Computed values

When a (10-11)-oriented slab of Fe2BaH6 (thickness ≈ 9 Å, indices referred to the ordered cell, Cl substituted for the outermost H) is calculated with optPBE-vdW (remark: doubtful: the cells may differ in a second way, such as a distortion that only some of them made, so their differences needn't come from the stated change), the electron work function is 4.9 eV.